With HSE06 on r2SCAN+rVV10 geometries, we obtain for Sc,Cl-codoped polar orthorhombic Hf0.5Zr0.5O2 (Pca2₁) with Sc on 6.25% of cation sites and Cl on 3.12% of anion sites (zero pressure, single Hf15Zr15Sc2O62Cl2 SQS realization, uniform (no nucleation or domain walls) switching via Pbcm with through-plane O displacement past the cations) a calculated band gap (at the transition state) of 5.42 eV.

Calculations on Mg/Hf co-substituted AlN in the layered hexagonal phase, kept flat, with cation-site fractions of 16.7% and 16.7%, respectively (Al32Mg8Hf8N48 SQS supercell, one configuration, coherent with wurtzite (0001) at +2% biaxial strain) with r2SCAN+rVV10 yield a mean Bader charge of Al of 2.52 e, a mean Bader charge of Mg of 1.70 e, a mean Bader charge of Hf of 2.32 e and a mean Bader charge of N of -2.35 e.

With binary-encounter-Bethe (BEB) theory on G0W0 levels//ωB97X-D3(BJ), we obtain for gaseous Ga(C5Me5)Me2 (name: dimethyl(pentamethylcyclopentadienyl)gallium) (remark: not checked against measurements) a total electron-impact ionization cross section at 50 eV of 35.7 Å², a total electron-impact ionization cross section at 70 eV of 37.3 Å², a total electron-impact ionization cross section at 100 eV of 36.0 Å², a total electron-impact ionization cross section at 200 eV of 28.4 Å², a total electron-impact ionization cross section at 500 eV of 16.7 Å² and a total electron-impact ionization cross section at 1000 eV of 10.2 Å².

Calculations on Sc on C's site in C (Fd-3m) (charge 0, spin 1/2, about Cs symmetry, nucleus: C with 4 C at 1.51 to 1.55 Å, 2.2 Å from the atom with the most spin, mean of 2 alike) with r2SCAN on HSE06 geometries yield a net spin on the atom (in its Voronoi cell) of 0.014 electrons.

Calculations on wurtzite AlN with Mg on 16.7% of the cation sites and Zr on 16.7% of the cation sites ((0001) film at -2% biaxial strain, one quasi-random Al32Mg8Zr8N48 cell, lowest unconstrained path found for polarization reversal in 48 formula units) with DFT (LDA) (remark: not checked against measurements) yield a switching barrier of 72.9 meV per formula unit.

Calculations on the reaction ZrCp2Cl2* → Zr(cyclo[CCHCHCHCH])CpCl2* + H* on Si-terminated ZrSi2(021) (axes c < a < b) with RPBE//rev-vdW-DF2 (remark: this method puts whole depositions too far uphill) yield a reaction energy (each species adsorbed separately) of -0.77 eV.

Calculations on the 11 non-hydroxyl O atoms (those within 4 Å of the defect) at interstitial H (charge +1; as a hydroxyl; nearest metals In at 2.4 Å, In at 2.7 Å, In at 2.8 Å, In at 2.9 Å and In at 3.7 Å) in amorphous In2O3 with DFT (r2SCAN) (remark: not checked against measurements; a learned potential made the glass; without the cell's charged background, about 0.2 eV higher per unit of positive charge) yield a mean initial-state O 1s binding-energy shift (relative to the same atoms without the defect) of 0.10 eV.

With DFT (r2SCAN), we obtain for hydrogen interstitial (H_i) in a-In-Ga-Mg-O with In:Ga:Mg = 1:1:1 (charge 0, as a hydroxyl whose O is bonded to In at 2.13 Å, Mg at 2.16 Å, Mg at 2.34 Å, Mg at 2.39 Å, with the next O 2.37 Å from H) (remark: a learned potential made the glass) a O-H bond length of 0.971 Å and a Bader charge of H of 0.57 e.

Calculations on the reaction Ti(NMe2)4 → Ti(NMe2)3* + NMe2* (dissociative adsorption) on bare Re(0001) surface (lateral cell area of 1.05 nm²) with rev-vdW-DF2//r2SCAN+rVV10 (remark: not checked against measurements) yield an adsorption energy before reaction (negative if bound) of -3.01 eV, a reaction energy (from the separated reactants to the product) of -2.47 eV and a reaction energy (from the separated reactants to the product, at the best site found) of -3.15 eV.

Calculations on an O atom (bonded to 2 In and 2 Ga; 2.44 Å from the defect) at an O vacancy with one H 2.8 Å away (charge -1; as H on metal; the missing O was bonded to 2 In and 2 Ga; the metals nearest to the vacant site are In at 1.8 Å, Ga at 1.9 Å, In at 2.2 Å, Ga at 2.5 Å and Ga at 3.6 Å) in amorphous In-Ga mixed oxide with a molar In-to-Ga ratio of 2:1 with LAK on r2SCAN geometries (remark: such values missed their lab check; a learned potential made the glass; metals trap two of the electrons, and in HSE06 such forms are almost never as stable as charge +1; includes a lasting rearrangement of the glass) yield a quadrupole coupling C_Q of ¹⁷O of -2.87 MHz.

Calculations on N on O's site next to a vacancy of Al in theta-Al2O3 (C2/m) (charge -3, spin 1/2, on the Al site with 4 O at a mean 1.77 Å and the O site with 3 Al at a mean 1.83 Å, about Cs symmetry, nucleus: O with 4 Al at 1.80 to 2.03 Å, 2.46 Å from the atom with the most spin, mean of 2 alike) with r2SCAN on HSE06 geometries yield a quadrupole coupling eQVzz/h of ¹⁷O of 1.11 MHz and a net spin on the atom (in its Voronoi cell) of 0.030 electrons.

Calculations on the third transition state in the aqueous cleavage of the Si-O bond of SiF3-OAl(OH)3⁻ (a cluster model of a silicate of Al) by water (3 further explicit waters, in pure water, associative path; at this point: H transfer) with ωB97M-V/SMD//B3LYP-D4 yield a Si-O Wiberg bond order (bond to the leaving group) of 0.63, an intrinsic atomic orbital charge on the central Si of 2.00 e and an intrinsic atomic orbital charge on the leaving O of -0.96 e.

Calculations on the reaction Ru(MeCp)2* → Ru(cyclo[C(CH2)CHCHCHCH])(MeCp)* + H* on Ru(0001) precovered with 7.5 NH per nm² (lateral cell area: 1.59 nm²) with RPBE//rev-vdW-DF2 (remark: the layer has a lower arrangement that the search missed; it binds differently on the clean surface) yield an energy of the transition state less that on the clean surface, both relative to the gas of 1.19 eV.

With DFT (r2SCAN), we obtain for C at the O position in monoclinic ZrO2 (P21/c) (at the O site with 3 Zr neighbors (average distance 2.09 Å), spin moment 0 μB in the +4 charge state and 1 μB in the +3 charge state) (remark: it has rearranged away from the named sites; this method missed its lab check) a transition level above valence band (+4/+3) of 1.78 eV and a transition level below conduction band (+4/+3) of 2.37 eV.

Calculations on a bilayer of WSiGeN4 (N-Si-N-W-N-Ge-N from the bottom) on MoSi2N4 in AbBcBbA CaAbAaC stacking (site order bottom to top, uppercase = anion, coherently strained layers) with rev-vdW-DF2 (remark: not checked against measurements) yield a valence band maximum relative to the vacuum above of -5.845 eV and a conduction band minimum relative to the vacuum above of -4.645 eV.

With rev-vdW-DF2, we obtain for scission of surface-bound Al(CH3)2ClF into surface-bound Al(CH3)ClF and CH3 on the Al/Ru termination of RuAl(110) (remark: the barrier may be too low, as DFT didn't follow the whole path) a Al-C distance in the transition state (breaking bond) of 3.25 Å, a magnitude of the transition state's imaginary frequency (rigid slab) of 53 cm-1, a net Bader charge on the adsorbate in the transition state of -0.78 e and a zero-point correction to the forward barrier of -0.04 eV.